First-principles data

Ni3Al (Pm-3m), interstitial O, under 1 bar of O2, if no compound forms / PBEsol on rescaled r²SCAN geometries (remark: not checked against measurements; run without spin, though r2SCAN would give the crystal moments) / log10 of the equilibrium concentration of dissolved O in atoms per host atom at 800 °C: -2.9
gaseous ZnEt2(AsH3), name: (arsine)diethylzinc / B2GP-PLYP-D3(BJ)//ωB97X-D3(BJ) (remark: not checked against measurements; the ion is at best metastable) / adiabatic electron affinity Eea: -0.31 eV / anion VDE: 1.08 eV
B3 AlP, Co_i / DFT (r2SCAN) (remark: a lower state may be missing) / unpaired electron number in the q = +2 state: 3 / unpaired electron number in the q = +1 state: 2 / unpaired electron number in the q = 0 state: 1 / unpaired electron number in the q = -1 state: 0.0 / Co local moment for q = +2 (PAW sphere): 2.10 μB / Co local moment for q = +1 (PAW sphere): 1.77 μB
C adatom on hcp Ru(11-20), one per simulation cell, 80 Å² surface cell / DFT (r2SCAN) (remark: not checked against measurements) / fraction of reflected electrons with conserved in-plane wavevector: 0.75 / fraction of electron reflection that is interband: 0.48
the gas-phase dissociation GeMeCl → GeMe + Cl / B2GP-PLYP-D3(BJ)//ωB97X-D3(BJ) (remark: not checked against measurements) / bond strength (BDE, 0 K): 4.14 eV
Si_Ni substitution at the CSL Σ5 (210)[001] symmetric tilt boundary in CaF2-structured NiSi2, substituting on the most compressed Ni site, one antisite atom per 1.30 nm² / DFT (r2SCAN) (remark: not checked against measurements) / E_seg relative to a substitutional site in bulk NiSi2 (negative if bound): -0.18 eV
amorphous gallium zinc oxide with an atomic Ga:Zn ratio of 1:5, O atom (bonded to 1 Ga and 2 Zn; 3.48 Å from the defect) at an O vacancy (charge +2; the missing O was bonded to 1 Ga and 2 Zn; nearest metals Zn at 2.0 Å, Ga at 2.0 Å, Zn at 2.5 Å, Zn at 3.2 Å and Ga at 3.2 Å) / DFT (r2SCAN) (remark: such values missed their lab check; a learned potential made the glass; the sign means little, as η is near 1) / electric quadrupole coupling constant C_Q of the O-17 nucleus: -4.24 MHz / asymmetry parameter of the nuclear quadrupole interaction: 0.93
amorphous gallium zinc oxide with an atomic Ga:Zn ratio of 1:1, O atom (bonded to 2 Ga and 1 Zn; 2.73 Å from the defect) (the lower in shift of 2 such) at an O vacancy holding two H (charge 0; as two H on metals; the missing O was bonded to 2 Ga and 2 Zn; nearest metals Ga at 1.9 Å, Zn at 2.3 Å, Zn at 2.7 Å, Zn at 3.0 Å and Ga at 3.0 Å) / DFT (r2SCAN) (remark: not checked against measurements; a learned potential made the glass; with the core hole its sign may differ) / initial-state ΔBE(O 1s) vs. the O mean in the defect-free film: -0.14 eV / O 1s binding energy shift without final-state effects, relative to the same atom in the absence of the defect: 0.03 eV
reactant complex of the gas-phase ligand exchange MoO2Br2 + SiH3N(CH3)2 → MoO2(N(CH3)2)Br + SiH3Br, singlet / PW6B95-D3(BJ)//ωB97X-D3(BJ) (remark: not checked against measurements) / relative enthalpy at 298 K (vs. separated reactants): -54.7 kJ mol⁻¹
process that consumes PtF6(g) and 3 H2(g) and evolves 6 HF(g) per atom of solid platinum deposited / RPBE//rev-vdW-DF2 (remark: this method missed its lab check, putting depositions too far uphill) / electronic contribution to the reaction energy: -8.58 eV / ΔG at 200 °C with each gas at 1 bar: -9.70 eV / ΔG at 300 °C with each gas at 1 bar: -10.02 eV / ΔG at 400 °C with each gas at 1 bar: -10.33 eV
CoSi2 (Fm-3m), free-standing 1.53 nm thick (111) film, 15 atomic layers, both faces Si-terminated and cut 0.77 Å above the next Co layer, 300 K, current along [1-21] / RPBE on rescaled r²SCAN geometries (remark: not checked against measurements) / ballistic electrical conductance per unit transverse length: 15.3 G₀/nm / ballistic conductance per unit area: 0.764 ×10¹⁵ S/m² / ratio of ballistic conductance per cross-sectional area to that of the bulk: 0.958 / electrical conductivity normalized to the bulk value for the same constant relaxation time: 0.802
elementary step cyclo[CH2CH2CH2CH2CH2CH2CH2CH2]* → cyclo[CH2CH2CH2CH2CH2CH2CH2CH]* + H* on the Cu(111) surface / harmonic transition-state theory on r²SCAN+rVV10//rev-vdW-DF2 (remark: the same calculation in rev-vdW-DF2 missed its lab check on barriers) / decadic logarithm of the forward rate coefficient in s⁻¹ at 200 °C: -1.0 / decadic logarithm of the forward rate coefficient in s⁻¹ at 300 °C: 1.4 / decadic logarithm of the forward rate coefficient in s⁻¹ at 400 °C: 3.1 / common logarithm of the rate constant of the back reaction in s⁻¹ per site, at 300 °C and unit coverages: 8.7 / reactive sticking coefficient at 300 °C (log10): -8.0
AlCl4(ads) on RhAl(110) with Al/Rh termination / rev-vdW-DF2 (remark: some starts fell apart, so it may be short-lived) / net QTAIM charge on the adsorbate: -0.68 e / ΔΦ (after minus before adsorption) at one adsorbate per 1.01 nm²: 0.51 eV / ω_max of the adsorbate (harmonic): 555 cm^-1
gas-phase ligand exchange between AlCl3 and Si2H6 to form AlHCl2 and SiH3SiH2Cl / CCSD(T)//ωB97X-D3(BJ) (remark: not checked against measurements) / ΔH‡(298 K) relative to separated reactants on the singlet surface: 70.0 kJ mol⁻¹
V_O filled by one H in low-density amorphous InGaZnO4 (mass density 5.24 g/cm³) / DFT (r2SCAN) (remark: a learned potential made the glass; not checked against measurements; leaves out levels buried in the valence band; some of its traps are shallow in r2SCAN, and may ionise in a larger cell) / σ_sites of the occupied KS defect level, charge -1: 0.30 eV
BO adsorbed on the Mo (111) facet / optB88-vdW//rev-vdW-DF2 (remark: the same calculation in rev-vdW-DF2 missed its lab check) / formation energy referenced to gas-phase BH3, H2O and H2: -2.79 eV
TaSi2 (P6222), dissolved Li, rich limits set by the pure elements or spontaneous vacancies, ignoring other compounds / optB86b-vdW on r²SCAN geometries (remark: not checked against measurements) / equilibrium interstitial diffusion activation energy Q in the Ta-rich limit, measured from its lowest-energy site: 3.77 eV / equilibrium interstitial diffusion activation energy Q in the Si-rich limit, measured from its lowest-energy site: 3.23 eV
polar orthorhombic (Pca21) ZrO2 with Y on 6.25% of the cation sites and compensating vacancies on 1.56% of the O sites, (001) film at -1% biaxial strain, one quasi-random Zr30Y2O63 cell, single domain, axis 1 the long one and 3 along the polarization as counted from fluorite / DFT (r2SCAN) (remark: not checked against measurements) / e33: -0.99 C m⁻² / e31: -0.97 C m⁻² / e32: -1.73 C m⁻² / e15: -0.11 C m⁻² / e24: 0.78 C m⁻²
gaseous Al(CH2tBu)Cl2, name: dichloro(neopentyl)aluminium / PBE0-D3(BJ)//ωB97X-D3(BJ) (remark: not checked against measurements) / adiabatic electron affinity Eea: 0.93 eV / anion VDE: 2.00 eV
[Si(C6H4NO2)(OH)4]⁻(aq), octahedral, singlet, ligand bound by 1 carboxyl O and 1 ring N; ligand, in any protonation state: picolinate / B3LYP-D4/C-PCM with no outer waters / Si–O coordination distance for the bound carboxyl group: 1.913 angstrom / Si–N(ring) bond length: 2.083 angstrom / min. bond length (Si-OH): 1.730 angstrom / maximum Si–O bond length to a hydroxide ligand: 1.751 angstrom
AlCl2* → AlCl* + Cl* on Al/Ni-terminated NiAl(110) / harmonic transition-state theory on optB88-vdW//rev-vdW-DF2 (remark: the same calculation in rev-vdW-DF2 missed its lab check on barriers; the saddle has no imaginary mode on a rigid slab) / decadic logarithm of the forward rate coefficient in s⁻¹ at 200 °C: 7.5 / decadic logarithm of the forward rate coefficient in s⁻¹ at 300 °C: 8.4 / decadic logarithm of the forward rate coefficient in s⁻¹ at 400 °C: 9.0 / common logarithm of the rate constant of the back reaction in s⁻¹ per site, at 300 °C and unit coverages: 12.3
gas-phase OsOCl fragmenting into OsCl and atomic oxygen / B2GP-PLYP-D3(BJ)//ωB97X-D3(BJ) (remark: not checked against measurements) / bond strength (BDE, 0 K): 6.26 eV
polar Pca2₁ phase of Hf0.5Zr0.5O2 with 6.25 cat.% Te, stress-free, one quasi-random Hf15Zr15Te2O64 cell / DFT (PBEsol) (remark: not checked against measurements) / Hill bulk modulus, BH: 207 GPa / Hill shear modulus, GH: 104 GPa
AuAl (P21/m), 0.2 at.% excess Al, cell with β = 92° / PBEsol + transition-state theory with r²SCAN vibrations (remark: the same calculation in r2SCAN missed its lab check on diffusion in compounds; a lower path may exist) / Arrhenius activation energy at 300 °C of the net-transport (not tracer) diffusivity of whole formula units (across (100)): 1.85 eV / log10 of the net-transport (not tracer) diffusivity of whole formula units in cm²/s at 100 °C (across (100)): -26.6 / log10 of the net-transport (not tracer) diffusivity of whole formula units in cm²/s at 300 °C (across (100)): -17.7 / log10 of the net-transport (not tracer) diffusivity of whole formula units in cm²/s at 400 °C (across (100)): -15.3